Calculations on the reaction CoCl2* → CoCl* + Cl* on Si-terminated CoSi2(111) precovered with 5.4 CH3 per nm² (1.12 nm² cell) with rev-vdW-DF2 (remark: the saddle has no imaginary mode on a rigid slab; the surface itself rearranges) yield a Co-Cl separation at the saddle point for the dissociating bond of 3.53 angstrom, a total net Bader charge of the adsorbed species in the TS geometry of -1.50 e and a ZPE difference between transition state and initial state of -0.01 eV.

With DFT-r2SCAN, we obtain for B on Si's site next to interstitial Li in α-quartz SiO2 [P3221] (in its lowest form at each charge) (remark: one charge would lose its carrier to a band; not checked against measurements) a (0/+1) defect level above the top of the valence band of -0.06 eV, a dε(+1/0)/dP, referenced to the VBM of -55 meV/GPa and a pressure coefficient of EC − ε(+1/0) of 148 meV/GPa.

Calculations on the gas-phase proton-transfer reaction Ga(C2H5)3 + CH3CH2OH → Ga(CH3CH2O)(C2H5)2 + C2H6 with transition-state theory with Eckart tunneling on PBE0-D3(BJ)//ωB97X-D3(BJ) (remark: the same calculation in ωB97M-V missed its lab check on rates) yield a log₁₀ of the rate coefficient in cm³ molecule⁻¹ s⁻¹ at 100 °C in the high-pressure limit of -18.2, a log₁₀ of the rate coefficient in cm³ molecule⁻¹ s⁻¹ at 200 °C in the high-pressure limit of -17.7, a log₁₀ of the rate coefficient in cm³ molecule⁻¹ s⁻¹ at 300 °C in the high-pressure limit of -17.2 and a log₁₀ of the rate coefficient in cm³ molecule⁻¹ s⁻¹ at 400 °C in the high-pressure limit of -16.9.

Calculations on (CH3)2NNH2* dissociation to CH3N(CH2)NH2* and H* on Ru(0001) with 1.9 preadsorbed methylcyclopentadienyl groups per nm² (cell cross-section 1.59 nm^2) with r2SCAN+rVV10//rev-vdW-DF2 (remark: the same calculation in rev-vdW-DF2 missed its lab check on clean surfaces' barriers; the clean surface's cell may differ in width) yield a change in apparent activation energy relative to the clean surface, both measured from the gas phase of 0.61 eV.

Calculations on the gas-phase proton-transfer reaction MoO(CH3O)Cl3 + CH3OH → MoO(CH3O)2Cl2 + HCl with PW6B95-D3(BJ)//ωB97X-D3(BJ) (remark: the same calculation in ωB97M-V missed its lab check on transition metals' reaction enthalpies) yield an enthalpy change of the reaction at 298 K of -25.5 kJ mol⁻¹.

Calculations on GB diffusion of S in the Σ5 (210)[001] symmetric tilt GB of fcc Ir with DFT-r2SCAN (remark: this method missed its lab check) yield a migration energy of the substitutional sulfur–iridium vacancy complex along [001] of 1.70 eV, a migration energy of the substitutional sulfur–iridium vacancy complex along [1-20] of 1.97 eV, a diffusion barrier of the S interstitial or interstitialcy along [001] of 1.20 eV and a diffusion barrier of the S interstitial or interstitialcy along [1-20] of 1.48 eV.

With r2SCAN+rVV10, we obtain for the reaction W-O + HBr → W-Br + H-O of one molecule with one W-O bond in amorphous WO3 (at one 1.91 Å bond picked as typical, with the attacked W bonded to 5 O, and the leaving O to 2 W at an angle of 108° to the bond, with the molecule beside it, before it reacts) (remark: a learned potential made the glass; its cells are open ones, with large voids) an atoms-in-molecules (AIM) charge on the W undergoing attack of 2.98 e, a Bader charge on the leaving O atom of -1.05 e, a Bader charge of the molecule-derived Br of -0.30 e and an atoms-in-molecules (AIM) net charge of the transferred hydrogen of 0.32 e.

Calculations on a V_O defect in the vicinity of the interface between Al2O3 and the In-terminated (001) surface of InAs (cation-terminated InAs(001)/Al2O3, lower face, interface 2, 0.2 Å inside the InAs, 1 Al + 2 In site coordination) with DFT-HSE06 (remark: one site in one model) yield a total spin moment in charge state +2 of 0.00 μB and a shortest Al–In separation across the vacancy, charge state +2 of 4.69 angstrom.

Calculations on an O atom (bonded to 1 In and 3 Zn; 3.85 Å from the defect) at interstitial H (charge +1; as a hydroxyl; nearest metals Zn at 2.4 Å, Zn at 2.5 Å, In at 2.7 Å, In at 2.7 Å and Zn at 3.0 Å) in amorphous indium-zinc oxide (1:2 In:Zn) with DFT-r2SCAN (remark: not checked against measurements; a learned potential made the glass; without the cell's charged background, about 0.2 eV higher per unit of positive charge; with the core hole its sign may differ) yield an initial-state oxygen 1s core-electron binding energy minus its mean value in the film without defects of 0.31 eV and a defect-induced initial-state shift in the O 1s binding energy of the same atom of 0.02 eV.

With DD-r2SCAN, we obtain for Zn on Hf's site in HfZrO4 [Pc] (net spin 1 μB at charge -1 and 0 μB at charge -2) (remark: one charge is never the lowest (negative U); the carrier changes its orbital on the way; the host also self-traps holes; such barriers missed their lab check, and real ones can be far lower) a Marcus barrier height for hole trapping at the defect with charge -2 of 0.00 eV.

Calculations on a free-standing (100) slab of polar orthorhombic (Pca21) HfO2 with 6 cation layers (c-axis polarization, clean 1×2 cell, 1 substitutional La on Hf and 1 substitutional F on O per 51 Å² cell, dopants in the second layer of cations) with one-shot HSE06 on r2SCAN+rVV10 orbitals and geometries (remark: not checked against measurements; the k-mesh can miss a band edge) yield an IE (dopant-side face) of 8.12 eV, an IP (far surface) of 8.44 eV, an electron affinity (E_vac − EC), near-dopant face of 2.72 eV, an electron affinity Eea of the film face away from the dopants of 3.05 eV and a calculated VBM–CBM gap (counting any surface states) of 5.40 eV.

With PBEsol on r2SCAN geometries, we obtain for Sb_W in a-Ta40W35Si25 (mean across local environments, one per site) (remark: not checked against measurements; a learned potential made the glass; some hops end in hardly any well; only 1 site gave a value; sites were chosen for an easy hop of the host's atom) an energy barrier for hopping into an adjacent W vacancy of 0.89 eV and a vacancy-hop activation energy relative to W self-diffusion (migration barrier difference minus binding energy) of -2.11 eV.

Calculations on Cl_O in cubic yttrium(III) oxide (charge -1, spin 1, about C1 symmetry, nucleus: Y with 6 O at 2.23 to 2.38 Å, 3.47 Å from the atom with the most spin) with DFT-HSE06 (remark: hardly checked against measurements for such a metal; the orbital term is left out, and may be large; the isotropic part lacks core polarization) yield a smallest-magnitude principal value of the ⁸⁹Y hyperfine tensor of -7.17 MHz, a ⁸⁹Y hyperfine A-tensor eigenvalue of second-largest magnitude of -7.50 MHz and a largest-magnitude principal value of the ⁸⁹Y hyperfine tensor of -11.1 MHz.

Calculations on the Sc_Si-Cl_C associate in 4H-carborundum (4H polytype, charge -1, spin 1/2, on the hexagonal site of C and the quasi-cubic site of Si, about C1 symmetry, nucleus: Si with 4 C at 1.88 to 1.89 Å and 1 Si at 2.63 Å, 2.63 Å from the atom with the most spin) with PBEsol on HSE06 geometries (remark: rough, as it's sensitive to the k-mesh; the isotropic part lacks core polarization) yield a ²⁹Si isotropic hf coupling (Axx + Ayy + Azz)/3 of -47.7 MHz and an anisotropic ²⁹Si hyperfine constant b (A∥ = a + 2b) of -1.51 MHz.

With ωB97M-V/SMD//B3LYP-D4 with no outer waters, we obtain for [Ag(SO4)(OH)]²⁻ dissolved in water (linear, singlet, ligand bound by 1 sulfuryl O; ligand, in any protonation state: sulfate) an IAO charge on Ag of 0.66 e, a SO4 ligand charge (IAO) of -1.85 e, a partial charge on the hydroxide ligand from intrinsic atomic orbital analysis of -0.81 e and a net atomic charge of the most positive H from IAO population analysis of 0.365 e.

Calculations on an O atom (bonded to 1 In and 3 Zn; 2.91 Å from the defect) at an O vacancy with one H 2.7 Å away (charge -1; as H on metal; the missing O was bonded to 1 In and 3 Zn; the metals nearest to the vacant site are Zn at 1.6 Å, Zn at 1.8 Å, In at 2.0 Å, Zn at 2.2 Å and Zn at 3.1 Å) in amorphous mixed oxide of indium, gallium and zinc in the atomic proportions 5:1:6 with LAK on r2SCAN geometries (remark: such values missed their lab check; a learned potential made the glass; it may ionize in a larger cell; metals trap two of the electrons, and in HSE06 such forms are almost never as stable as charge +1) yield a NQCC C_Q for ¹⁷O of 2.56 MHz.

With r2SCAN+rVV10//rev-vdW-DF2, we obtain for the reaction Cu(iPr-amd)* + H* → Cu* + HiPr-amd* on Al/Cu-terminated η2-CuAl(001) (axes b < c < a) (HiPr-amd: N,N'-diisopropylacetamidine, iPr-amd: N,N'-diisopropylacetamidinate) (remark: the same calculation in rev-vdW-DF2 missed its lab check) an E_act vs. separately adsorbed reactants of 1.39 eV.

Calculations on an O atom (bonded to 3 In and 1 Zn; 3.14 Å from the defect) at interstitial H (charge +1; as a hydroxyl; nearest metals Zn at 2.4 Å, In at 2.6 Å, In at 2.7 Å, In at 2.8 Å and Zn at 2.8 Å) in amorphous indium-zinc oxide (5:1 In:Zn) with HSE06 on r2SCAN geometries (remark: such values missed their lab check; a learned potential made the glass) yield a NQCC C_Q for ¹⁷O of 2.43 MHz.

Calculations on the H_i-H_i associate in tetragonal zirconium orthosilicate [I41/amd] (charge +1, spin 1/2, about C1 symmetry, nucleus: Si with 4 O at 1.60 to 1.69 Å, 3.87 Å from the atom with the most spin) with PBEsol on HSE06 geometries (remark: this charge is never the stable one) yield an atomic spin population (Voronoi partitioning) of 0.001 electrons.

Calculations on Sb_Ti in a-Ti35Al15N50 (mean across local environments, one per site) with DFT-r2SCAN (remark: not checked against measurements; a learned potential made the glass; some hops don't start from their lowest state; only 2 sites gave a value; sites were chosen for an easy hop of the host's atom) yield an energy barrier for hopping into an adjacent Ti vacancy of 0.20 eV.

With ωB97M-V/SMD//B3LYP-D4, we obtain for the reaction GeH2(GeH3)-GeH3 + OH⁻ (Ge-Ge cleavage, aqueous, Ge cluster model) (extra explicit H2O: 4, etchant: 1 mol/L, pathway: direct, no adduct) (remark: this method missed its lab check; ωB97M-V's barriers for Ge and SiGe are far above those from measured etch rates) a ΔG‡ component at 25 °C from the electronic energy in vacuum of 18.6 kJ mol⁻¹, an implicit-solvent correction to the activation free energy at 25 °C of 49.1 kJ mol⁻¹, a ΔZPE term of the free-energy barrier ΔG‡ at 25 °C of -7.2 kJ mol⁻¹, a thermal enthalpy contribution to ΔG‡ at 25 °C of 1.9 kJ mol⁻¹ and an entropic barrier −TΔS‡ at 25 °C of 47.0 kJ mol⁻¹.

With RPBE on r2SCAN geometries, we obtain for Ga_V in hexagonal vanadium mononitride [P-6m2] (element-rich limits at μi = μi(pure element) or where a vacancy formation energy reaches zero, other compounds neglected) (remark: not checked against measurements) a Ga impurity formation energy in the V-rich limit, referenced to bulk Ga of 4.57 eV and a Ga impurity formation energy in the N-rich limit, referenced to bulk Ga of 2.62 eV.

With LAK on r2SCAN geometries, we obtain for Sb-substituted CdTe (F-43m, 3.12% Sb occupancy on the Te site, 4.5×10²⁰ cm⁻³) (periodically arranged neutral impurities, cell dimensions from r2SCAN+rVV10 for the undoped crystal, no spin-orbit interaction) (remark: not checked against measurements) a VBM shift upon doping, with host-core alignment of 0.155 eV, a band-unfolding weight of the VBM state of 81 %, a Sb character at the top of the valence band of 15 %, a ΔEC on doping (host-core aligned) of 0.056 eV, a fraction of spectral weight preserved at the conduction band edge of 99 % and a CBM weight on Sb of 1.5 %.

Calculations on Rh at the Σ5 (310)[001] symmetric tilt grain boundary in bcc Mo (one solute atom per 0.78 nm²) with DFT-r2SCAN (remark: only its sign was checked against measurements) yield a Rice-Wang change in work of separation per solute atom, solute at its most stable site on either fracture surface (negative if embrittling) of -0.66 eV and a W_sep(segregated) − W_sep(clean), solute at the lowest-energy site on either fracture surface of -0.13 J m-2.